{"formula": "Ca₂AuTaO₆", "sg": "No. 11", "xc": "G0W0 from r2SCAN", "computed Eg,dir − Eg (G0W0, no excitonic effects) [eV]": 0.13}
{"formula": "SrCuO₂", "sg": "No. 63", "xc": "r2SCAN+U", "compression modulus [GPa]": 101}
{"formula": "Sc₅Rh₂In₄", "sg": "No. 55", "xc": "DFT-r2SCAN", "⟨ε2^inter⟩ (λ = 800–2500 nm)": 35.4, "spectrally averaged (700–1350 nm) volume-normalised absorption of a small nanosphere in water [μm² per μm³]": 6.3, "spectrally averaged (400–700 nm) volume-normalised absorption of a small nanosphere in water [μm² per μm³]": 15.6}
{"formula": "tetragonal AgGaS₂", "xc": "Boltzmann equation in r2SCAN+rVV10", "off-diagonal share of the lattice thermal conductivity at room temperature from r2SCAN Boltzmann transport [%]": 13.66, "ratio of maximum to minimum directional lattice thermal conductivity at room temperature from the Boltzmann transport equation with the r2SCAN functional": 1.14, "minimum principal component of κph(300 K) from the BTE at the r²SCAN level [W/(m K)]": 0.85, "mean fractional phonon linewidth at room temperature from r²SCAN Boltzmann transport calculations [%]": 3.53, "isotropic average of the lattice thermal conductivity tensor at room temperature (Boltzmann transport, r2SCAN meta-GGA) [W/(m K)]": 0.93, "measured": "thermal conductivity 1.4 W/(m K) (chalcopyrite)"}
{"formula": "ZrSn₄O₁₀", "sg": "No. 2", "xc": "Meep, on r2SCAN with the gap of HSE06", "efficiency of one zone of a flat lens at a wavelength of 633 nm [%]": 24.7}
{"formula": "MgCrB₄", "sg": "No. 55", "xc": "DFT-r2SCAN", "computed band gap [eV]": 0.1}
{"formula": "CuHgInTe₃", "sg": "No. 8", "xc": "DFT-HSE06", "E_f [eV atom⁻¹]": -0.4}
{"formula": "LiMg₆", "sg": "No. 148", "xc": "DFT-r2SCAN", "crystallographic density Dx [g/cm3]": 1.65, "E_compound − E_competing phases [meV per atom]": 17, "atomization energy per atom [eV atom⁻¹]": 1.70, "N(EF) [per eV per atom]": 0.36}
{"formula": "ZrTiN", "sg": "No. 65", "xc": "DFT-r2SCAN", "net spin moment [μB per atom]": 0.0}
{"formula": "SrZn₂O₃", "sg": "No. 71", "xc": "DFT-r2SCAN", "crystallographic density Dx [g/cm3]": 5.98, "E_compound − E_competing phases [meV per atom]": 32, "atomization energy per atom [eV atom⁻¹]": 4.25}
{"formula": "CsTlHg₂Se₄", "sg": "No. 23", "case": "(010)-oriented surface", "xc": "DFT-r2SCAN", "surface energy γ [J m⁻²]": 0.1}
{"formula": "NaCaBi", "sg": "No. 189", "case": "(101̄1)-oriented surface", "xc": "DFT-r2SCAN", "surface energy γ [J m⁻²]": 0.5}
{"formula": "Zr₃FeCo₈", "sg": "No. 160", "xc": "DFT-r2SCAN", "maximum on-site magnetic moment [μ_B]": 3.16, "magnetization [T]": 0.92, "abs(P(EF)) [%]": 21, "energy gain of the FM state over the most stable alternative spin configuration [meV per magnetic atom]": 24}
{"formula": "NaInW2O8", "sg": "P2/c", "xc": "DFT-HSE06", "E_f [eV atom⁻¹]": -2.1}
{"formula": "Sc4Bi3Se", "sg": "Cmmm", "case": "(010) surface", "xc": "DFT-r2SCAN", "surface energy γ [J m⁻²]": 0.5}
{"formula": "MnRhZn₆", "sg": "No. 123", "xc": "r2SCAN, from the optical spectrum", "Drude plasma frequency [eV]": 3.26}
{"formula": "Ti₃Pd₄Zn₄", "sg": "No. 71", "xc": "DFT-r2SCAN", "average volume per atom [Å3/atom]": 15}
{"formula": "Y₆Ga₂N", "sg": "No. 225", "xc": "DFT-r2SCAN", "net spin moment [μB per atom]": 0.0}
{"formula": "Li₃TbTe₃", "sg": "No. 148", "case": "(0001)-oriented surface", "xc": "DFT-r2SCAN", "surface energy γ [J m⁻²]": 0.2}
{"formula": "Ba₂Ag₂Se₃", "sg": "No. 12", "xc": "HSE06, with r2SCAN's spin-orbit correction", "computed bandgap of the photodiode absorber [eV]": 2.01}
{"formula": "PdSnAs", "sg": "No. 14", "case": "(101̄)-oriented surface", "xc": "DFT-r2SCAN", "WF [eV]": 4.8}
{"formula": "Zn₃Al₂Se₆", "sg": "No. 5", "xc": "TASK", "computed band gap [eV]": 3.5}
{"formula": "NiBe₂", "sg": "No. 70", "xc": "DFT-r2SCAN", "shear modulus G [GPa]": 79, "Young's modulus of elasticity [GPa]": 205}
{"formula": "PtVO₃", "sg": "No. 2", "xc": "r2SCAN+U", "average volume per atom [Å3/atom]": 12}